First-principles data

- calcium zirconium oxide (Ca$_4$Zr$_4$O$_{11}$) in Amm2: GGA-PBEsol E$_{form}$ -3.20 eV atom⁻¹
- calcium aluminum telluride (Ca$_2$Al$_2$Te$_5$) in P-3m1: rev-vdW-DF2 E$_{form}$ -0.94 eV atom⁻¹
- silver metagermanate in Cc: SevenNet-l3i5 (machine-learned potential) E$_{form}$ -0.82 eV atom⁻¹
- InAl6BN8 in P3m1: DFT-LDA (remark: doubtful: it includes the strain energy of another functional's geometry) E$_{form}$ -1.36 eV atom⁻¹
- In$_3$GaP$_3$Sb in Cm: DFT-LDA (remark: doubtful: it includes the strain energy of another functional's geometry) E$_{form}$ -0.15 eV atom⁻¹
- rubidium indium arsenide (RbInAs) in C2/m: MACE-MPA-0 (machine-learned potential) E$_{form}$ -0.40 eV atom⁻¹
- Zr$_2$GeSiO$_8$ in I-4: WC (remark: doubtful: it includes the strain energy of another functional's geometry) E$_{form}$ -2.89 eV atom⁻¹
- MnIrCoAl intermetallic in P4/nmm: GGA-PBEsol E$_{form}$ -0.40 eV atom⁻¹
- MoW$_2$Se$_3$Te$_3$ in P3m1: SG4 (remark: doubtful: it includes the strain energy of another functional's geometry) E$_{form}$ -0.18 eV atom⁻¹
- Ti$_6$IrGa$_2$ intermetallic in P-62m: HSE E$_{form}$ -0.51 eV atom⁻¹
- titanium nickel antimonide (TiNi$_6$Sb) in P4/mmm: r²SCAN E$_{form}$ -0.29 eV atom⁻¹
- rubidium yttrium indium iodide (RbYIn$_2$I$_6$) in R3: SevenNet-l3i5 (machine-learned potential) (remark: doubtful: it relaxed to a cell whose proportions differ from the given one's by over 8%) E$_{form}$ -1.17 eV atom⁻¹
- VMnCo6 in P-6m2: GGA-PBEsol E$_{form}$ -0.07 eV atom⁻¹
- W$_2$GeSn$_3$ in Cm: PET-OMAD-S (machine-learned potential) E$_{form}$ 0.27 eV atom⁻¹
- MgTiRh$_4$Zn$_2$ intermetallic in I-4m2: HSE (remark: doubtful: it includes the strain energy of another functional's geometry) E$_{form}$ -0.81 eV atom⁻¹
- HfFeCo$_4$ intermetallic in F-43m: DFT-LDA (remark: doubtful: it includes the strain energy of another functional's geometry) E$_{form}$ -0.20 eV atom⁻¹
- Ca$_6$Si$_2$NF in Fm-3m: r²SCAN E$_{form}$ -1.24 eV atom⁻¹
- In2AlN2As in P3m1: BEEF-vdW E$_{form}$ -0.12 eV atom⁻¹
- Mg2Lu2O5 in P63/mmc: GGA-PBEsol E$_{form}$ -3.09 eV atom⁻¹
- Zr2MoGe2 in P4/mbm: revTPSS (remark: doubtful: it includes the strain energy of another functional's geometry) E$_{form}$ -0.82 eV atom⁻¹
- yttrium scandium gallium nitride (YSc$_2$GaN$_4$) in P1, P1 order with 50% unlike pairs: MACE-MPA-0 (machine-learned potential) E$_{form}$ -1.34 eV atom⁻¹
- chromium iridium telluride (CrIrTe) in Cmcm: r2SCAN+rVV10 (remark: doubtful: it includes the strain energy of another functional's geometry) E$_{form}$ -0.17 eV atom⁻¹
- PtBiS in P213: WC E$_{form}$ -0.36 eV atom⁻¹
- zirconium iron nickel antimonide (Zr$_4$FeNiSb$_2$) in Pm: rVV10 E$_{form}$ -0.47 eV atom⁻¹
- Ti$_5$W$_3$C$_2$N$_2$ in C2: N12 (remark: doubtful: it includes the strain energy of another functional's geometry) E$_{form}$ -0.69 eV atom⁻¹
- BaSBr in Immm: MS1 E$_{form}$ -2.03 eV atom⁻¹
- CeCu2Si2 in I4/mmm: HSE (remark: doubtful: the cells may be in different spin or electronic states, so their differences needn't come from the stated change) E$_{form}$ -0.62 eV atom⁻¹
- Sc5Sb4Te in I4/m: PET-OMat-S (machine-learned potential) E$_{form}$ -0.99 eV atom⁻¹
- cubic Rb$_2$KYF$_6$: SevenNet-0 (machine-learned potential) E$_{form}$ -3.29 eV atom⁻¹
- VPb intermetallic in P2$_1$3: r2SCAN+SOC E$_{form}$ 0.50 eV atom⁻¹
- Ba4Sn2As5 in P2/m: HSE (remark: doubtful: it includes the strain energy of another functional's geometry) E$_{form}$ -0.78 eV atom⁻¹
- Pb$_4$CdS$_3$Se$_2$ in R3m: DFT-LDA (remark: doubtful: it includes the strain energy of another functional's geometry) E$_{form}$ -0.55 eV atom⁻¹